Simulation summary

| formula | space group | system | theory | remark | result |
|---|---|---|---|---|---|
| LaCoAl(010) surface | C2/m, monoclinic | 4.4 Å film | r²SCAN | - | electronic DOS in a window of about ±0.2 eV centered on the Fermi energy 0.728 states/eV per atom |
| MgAuZn2 | I4/mmm | - | PET-MAD-S 1.6 (machine-learned potential) | without LO-TO splitting | ω<sub>max</sub>(Γ) 263 cm^-1 |
| TaPd<sub>7</sub> | C2/m, monoclinic | neutral palladium vacancy (next to 8 Pd and 4 Ta), 32-atom cell | r²SCAN | - | average displacement of first-nearest-neighbor atoms away from the defect site -0.059 Å; greatest distance moved by any host atom 0.084 Å |
| Ti<sub>2</sub>TaNi<sub>2</sub>Al<sub>5</sub>(101) surface | P4/mbm, tetragonal | 3.6 Å film | r²SCAN | - | mean nearest-neighbour distance 2.454 Å; distance between the top and bottom atomic planes of the slab 3.331 Å; min. internuclear distance 2.365 Å |
| AgCuFe<sub>2</sub>O<sub>4</sub> | P-6m2, hexagonal | neutral oxygen vacancy (3-fold site), 32-atom cell | r²SCANh | - | net μ<sub>spin</sub> per cell 34 μB; highest spin magnetic moment among all atomic sites 4.185 μB |
| CsK<sub>2</sub>Au<sub>3</sub>C<sub>6</sub> | C2/m, monoclinic | - | PBEsol+D3 | doubtful: it includes the strain energy of another functional's geometry | ΔH<sub>mix</sub> relative to CsAuC<sub>2</sub> (P4/mmm) and KAuC<sub>2</sub> (P4/mmm) 14.06 meV/atom |
| Co<sub>3</sub>Sn<sub>2</sub> | R-3m, rhombohedral | neutral tin vacancy (6-fold site), 30-atom cell, Co-rich | SOGGA | doubtful: it includes the strain energy of another functional's geometry | energy of formation 2.93 eV |
| Be2Sn2P3As | C2 | In substituting for Sn, 1 in 8 | HSE06 | doubtful: it includes the strain energy of another functional's geometry | substitution energy E<sub>sub</sub> 0.64 eV |
| ZnSi<sub>2</sub>O<sub>5</sub>(001) surface | Cmcm, orthorhombic | 4.9 Å film | GGA-PBEsol | - | surface energy 0.97 J m⁻² |
| Ca<sub>2</sub>ScAg<sub>3</sub> | P4/mmm, tetragonal | neutral silver vacancy (13-fold site), 24-atom cell, from the pure elements | PET-OMAD-S (machine-learned potential) | - | energy of formation 1.25 eV |
| Cr<sub>4</sub>BiSe<sub>8</sub> | R-3m, rhombohedral | iron-for-chromium substitution (site 1 of 2), 1 in 8 | GGA-PBEsol | - | lattice parameter a 7.111 Å; cell parameter along the c axis 20.52 Å; mean dopant-site bond length (CN = 6) 2.476 Å; relative change in mean atomic volume -0.821 % |
| Ru2Ge3 | P-4c2 | Fe substituting for Ge (5-fold site), 1 in 24 | HSE06 | doubtful: it includes the strain energy of another functional's geometry | substitution energy E<sub>sub</sub> 1.99 eV |